First-principles data

| Crystal | Symmetry | Theory | Remark | Mean distance from Li to its nearest neighbour [Å] |
|---|---|---|---|---|
| LiAg3Pd2H4 | Amm2 | r2SCAN meta-GGA | doubtful | 2.118 |